| Compound | Space group | Case | Method | Remark | Result |
|---|---|---|---|---|---|
| Cs2HgGeBr6 | #123 | -3% equibiaxial strain in (001) | MS2 | - | density of states within about 0.4 eV of the Fermi level 0.068 states/eV per atom |
| In3O4Cl | #123 | - | PBEsol | doubtful | density of states within about 0.2 eV of the Fermi level 0.038 states/eV per atom |